rigid-ion Morse (force field) gives SnGeTi2O8 (space group Pmmm) a volume per atom of 10.6 Å³/atom.
PBEsol gives Hf2W3N5 (space group R-3m) a volume per atom of 10.5 Å³/atom.
r²SCAN gives SiGeO4 (space group Cmmm) a volume per atom of 8.6 Å³/atom.
SevenNet-0 (machine-learned potential) predicts that LaYSc2O6 (space group P-6m2) has a volume per atom of 14.6 Å³/atom.